First-principles data

CsNaLiTaS4 (I-4, no. 82)
functional: PBEsol+SOC
remark: doubtful: it includes the strain energy of another functional's geometry
enthalpy of mixing ΔH_mix from the I-42m end members CsNa2TaS4 and CsLi2TaS4: -8.848 meV atom⁻¹